Simulation summary

An O atom (bonded to 3 In and 1 Zn; to 2 In and 2 Zn without the defect; 2.54 Å from the defect) at an O vacancy holding one H (charge -1; as H on metal; the missing O was bonded to 2 In and 1 Zn; nearest metals In at 1.6 Å, In at 1.8 Å, Zn at 2.2 Å, Zn at 2.6 Å and In at 3.4 Å) in underdense amorphous InGaZnO$_{4}$ of density 5.24 g/cm³ was studied in r2SCAN (remark: not checked against measurements; a learned potential made the glass; metals trap two of the electrons, and in HSE06 such forms are almost never as stable as charge +1; without the cell's charged background, about 0.2 eV higher per unit of positive charge; with the core hole its sign may differ), where its initial-state ΔBE(O 1s) vs. the O mean in the defect-free film equals 0.01 eV and its initial-state O 1s core-level shift (CLS) from the same atom's binding energy in the pristine structure equals 0.31 eV.